First-principles data

| compound | system | theory | remark | C_Q(¹⁷O) [MHz] | electric-field-gradient (EFG) asymmetry η |
|---|---|---|---|---|---|
| a-InGaZnO₄ at a low density of 5.24 g/cm³ | O atom (bonded to 2 Ga and 1 Zn; 3.07 Å from the defect) at an O vacancy (charge +2; the missing O was bonded to 1 In, 1 Ga and 1 Zn; nearest metals In at 2.3 Å, Zn at 2.4 Å, Ga at 2.8 Å, In at 3.1 Å and Ga at 3.4 Å) | DFT (r2SCAN) | such values missed their lab check; a learned potential made the glass | 5.05 | 0.79 |